Simulation summary

| compound | space group | case | theory | remark | result |
|---|---|---|---|---|---|
| gaseous GeCl3(acac)⁺ | - | doublet, rearranged, cation of: (acetylacetonato)trichlorogermane | ωB97X-D3(BJ) | - | closest Ge-Cl distance 2.070 Å; closest Ge-O distance 1.889 Å |
| amorphous Al2O3 with 7.2 OH/nm² | - | reaction SiMe2(NMe2)2 → SiMe2(NMe2)* + NMe2* (SiMe2(NMe2)2 = bis(dimethylamino)dimethylsilane), supercell area of 1.11 nm² | optB88-vdW//r²SCAN+rVV10 | not checked against measurements; a product has no bond to the surface, and might desorb; one patch of a glass that a learned potential made; other bonds change too; the slab has a lower form | ΔE, separated reactants → adsorbed products, annealed surface -1.60 eV |
| surface reaction IrCl(CO)3(ads) + H(ads) → Ir(CO)3(ads) + HCl(ads) on Ir(111) | - | - | r²SCAN+rVV10//rev-vdW-DF2 | this method puts whole depositions too far uphill | energy change of the surface reaction, each species adsorbed on its own 1.22 eV |
| elementary step cyclo[C(CHCH)CHCHCHCH]* → cyclo[C(CCH)CHCHCHCH]* + H* on the Al/Co-terminated CoAl(110) surface | - | - | RPBE//rev-vdW-DF2 | not checked against measurements | energy change of the surface reaction, each species adsorbed on its own -0.24 eV |
| a-InGaZnO4 obtained at a quenching rate of 270 K ps⁻¹ | - | In atom (neighbours O at 2.01, 2.11, 2.15, 2.19 and 2.37 Å; nearest metal Ga at 3.00 Å; 2.38 Å from the defect) at an O vacancy (charge +2; the missing O was bonded to 1 In, 1 Ga and 2 Zn; nearest metals Ga at 2.2 Å, In at 2.4 Å, Zn at 2.7 Å, Zn at 2.9 Å and Ga at 3.3 Å) | DFT-r2SCAN | not checked against measurements; a learned potential made the glass; without the cell's charged background, about 0.2 eV higher per unit of positive charge; with the core hole its sign may differ | In 1s XPS binding energy shift (initial-state approximation) referenced to the mean of all In sites in the defect-free film 0.84 eV; initial-state In 1s core-level binding energy shift relative to the same atom in the defect-free structure 0.63 eV |
| cubic cobalt disilicide | No. 225 | Ti diffusion by exchange with a vacancy, substitutional on the Co site, paired with a Co vacancy, chemical potentials limited by the elemental phases or spontaneous vacancy formation, competing compounds neglected | optB86b-vdW on r²SCAN geometries | the same calculation in r2SCAN missed its lab check; an upper bound; diffusion in real samples may be far faster | activation energy for diffusion including vacancy formation in the cobalt-rich limit 3.25 eV; activation energy for diffusion including vacancy formation in the silicon-rich limit 1.91 eV |
| monoclinic (P21/c) HfO2 | - | clamped to the polar phase's (101) plane at -2% biaxial strain, in its own lowest orientation | r²SCAN+rVV10 | the monoclinic phase is strongly distorted | theoretical density 10.097 g/cm^3; effective polar phonon frequency 252 cm-1 |
| non-crystalline In–Ga–Zn oxide with [In]:[Ga]:[Zn] = 1:1:4 | - | O atom (bonded to 1 Ga and 3 Zn at 1.85 to 2.07 Å), no defects, quench #1 | DFT-r2SCAN | such values missed their lab check; a learned potential made the glass | nuclear quadrupole coupling constant C_Q of ¹⁷O -2.42 MHz; ηQ 0.09 |
| elementary step *RuCl2(CO)3 + *Si(CH3)3 → *RuCl(CO)3 + *SiCl(CH3)3 on the Ru(0001) surface | - | - | harmonic transition-state theory on RPBE//rev-vdW-DF2 | an earlier saddle may be higher | log10 of the forward reaction rate per site in s⁻¹ at unit coverages and 200 °C -4.6; log10 of the forward reaction rate per site in s⁻¹ at unit coverages and 300 °C -1.6; log10 of the forward reaction rate per site in s⁻¹ at unit coverages and 400 °C 0.4; lg(k_rev/s⁻¹) at 300 °C, site-normalised, unit coverages -2.3 |
| the gas-phase reaction Mg(NEt2)2 → MgH(NEt2) + EtN=CHMe | - | - | PBE0-D3(BJ) | - | transition-state imaginary wavenumber (magnitude) 496 cm-1; d(C-H) of the breaking bond in the transition state 1.834 Å; d(Mg-N) of the breaking bond in the transition state 2.095 Å; Mg-H distance of the forming bond at the TS 1.811 Å |
| gaseous FeH2⁻ | - | quartet, anion of: iron dihydride | ωB97X-D3(BJ) | - | harmonic wavenumber of normal mode 1 of 4 in order of increasing frequency 495 cm-1; harmonic wavenumber of normal mode 2 of 4 in order of increasing frequency 495 cm-1; harmonic wavenumber of normal mode 3 of 4 in order of increasing frequency 1366 cm-1; harmonic wavenumber of normal mode 4 of 4 in order of increasing frequency 1507 cm-1 |
| the gas-phase ion-pair formation e⁻ + V(SiH3)3 → V(SiH3)2⁺ (rearranged) + SiH3⁻ + e⁻ | - | - | r²SCAN-D4//ωB97X-D3(BJ) | not checked against measurements | thermodynamic threshold energy at 0 K 6.28 eV |
| an extra Y atom in hydrogenated amorphous silicon carbonitride (SiCN:H) with 39% H | - | charge +1, mean over cells | HSE06 on r²SCAN geometries | not checked against measurements; the glass is a bond-switching model; a lower path may be missing | overall barrier to travel 10 Å from the most stable position 3.75 eV |
| Pt3 cluster on freestanding monolayer MoS2 with one in 16 top S atoms missing | - | lowest-energy 3D or upright configuration | r²SCAN+rVV10 | - | closest Pt···Pt contact within the cluster 2.44 Å; d_min(S_surf) 2.21 Å; net atomic charge summed over the cluster, Bader method -0.35 e; μ_spin(cluster), Hirshfeld 0.0 Bohr magnetons; cluster/support interaction energy with the isolated cluster kept at its adsorbed geometry (positive for attraction) 5.73 eV |
| O vacancy near the amorphous Al2O3/β-Ga2O3(-201) interface | - | 3-coordinated site (all Al) in amorphous Al2O3, 2.6 Å away from interface 2 | DFT-r2SCAN | one site in one model; includes a wider rearrangement of the stack; not converged with the cell's size; a lower structure may be missing; the same calculation in HSE06 missed its lab check | (+2/0) defect level above EV of β-Ga2O3 2.97 eV |
| non-crystalline In–Ga–Zn oxide with [In]:[Ga]:[Zn] = 5:1:6 | - | O atom (neighbours In at 2.05 Å (which has 5 O), In at 2.15 Å (5 O), In at 2.31 Å (6 O), In at 2.54 Å (6 O); 2.59 Å from the defect) at an O vacancy (charge +2; the missing O was bonded to 3 In and 1 Zn; nearest metals In at 2.4 Å, In at 2.5 Å, Zn at 2.7 Å, In at 2.9 Å and Zn at 3.1 Å) | r²SCAN ΔSCF | not checked against measurements; a learned potential made the glass; without the cell's charged background, about 0.2 eV higher per unit of positive charge | O 1s core-level shift (CLS) from the mean O binding energy in the pristine film 0.46 eV |
| amorphous Ga2O3 | - | O atom (neighbours Ga at 1.90 Å (which has 4 O), Ga at 1.92 Å (4 O), Ga at 1.97 Å (5 O); 2.55 Å from the defect) at an O vacancy (charge +1; the missing O was bonded to 3 Ga; nearest metals Ga at 1.7 Å, Ga at 1.9 Å, Ga at 2.1 Å, Ga at 3.0 Å and Ga at 3.5 Å) | DFT-r2SCAN | a learned potential made the glass; this form is never the stable one in HSE06 | Ns↑ − Ns↓ in the atom's PAW sphere 0.010 electrons; p-electron spin moment of the atom within its PAW sphere 0.042 electrons |
| wurtzite AlN | - | (0001) film at -3% biaxial strain, single domain | r²SCAN+rVV10 | - | clamped-ion piezoelectric constant e33 -0.57 C/m²; e33 − e33^(0), with e33^(0) the clamped-ion term 1.60 C/m²; unrelaxed-ion elastic constant C33 543 GPa |
| an isolated pair of neutral Li and Ag atoms | - | lowest electronic state found, head-on collision, by centre-of-mass energy | scalar-relativistic Hartree-Fock | not checked against measurements | distance of closest approach at 1000 eV 0.3258 Å; distance of closest approach at 3000 eV 0.1928 Å |
| Cu2O(100) with 5.6 bridging OH per nm² (a model of copper's native oxide) | - | reaction [C2H3O2]* + MoCl5 → Cl* + [C2H3O2]MoCl4* at a full inhibitor layer of acetic acid (bound by AcOH + OH* → C2H3O2* + H2O; 5.6 per nm²), less one molecule per cell,, 1.43 nm² cell, gas at 10 Pa | transition-state theory on rev-vdW-DF2//r²SCAN+rVV10 | not checked against measurements; from a constrained structure, not a true saddle; the constraint may raise the top; with estimated vibrations | base-10 logarithm of the unimolecular rate constant from the adsorbed state in s⁻¹ at 400 °C 9.5 |
| single Rh atom on S-deficient freestanding monolayer 1H-MoS2, one S atom removed from the top surface | - | - | rev-vdW-DF2 on r²SCAN+rVV10 geometries | the same calculation in r2SCAN+rVV10 missed its lab check | maximum binding energy over all sites, relative to the free atom (positive = bound) 4.97 eV; ETS (through-sheet penetration, free atom = 0) -0.22 eV; energy at the global minimum site vs. adatom on the pristine sheet -1.68 eV; energy at the through-sheet saddle point with respect to an adatom on the defect-free sheet 3.06 eV |
| non-crystalline In–Ga–Zn oxide with [In]:[Ga]:[Zn] = 1:1:2 | - | O atom (bonded to 3 Zn; to 4 Zn without the defect; 2.08 Å from the defect) at an O vacancy (charge +2; the missing O was bonded to 1 In and 3 Zn; nearest metals Zn at 2.0 Å, Zn at 2.0 Å, Zn at 2.3 Å, In at 2.4 Å and In at 3.3 Å) | DFT-r2SCAN | such values missed their lab check; a learned potential made the glass; includes a lasting rearrangement of the glass | nuclear quadrupole coupling constant C_Q of ¹⁷O 4.15 MHz; ηQ 0.52 |
| dissociation of adsorbed CCN into adsorbed C2 and an adsorbed N atom on Ni-terminated δ-Ni2Si(100) (axes b < a < c) | - | - | RPBE//rev-vdW-DF2 | - | reaction barrier measured from the adsorbed reactant 2.12 eV |
| gas-phase reaction [ScH3]2 → 2 ScH3 | - | - | a collision-limit estimate on ωB97M(2)//PBE0-D3(BJ) | not checked against measurements | log10(k∞,max/s⁻¹) at 200 °C -9.2; log10(k∞,max/s⁻¹) at 300 °C -4.3; log10(k∞,max/s⁻¹) at 400 °C -0.8 |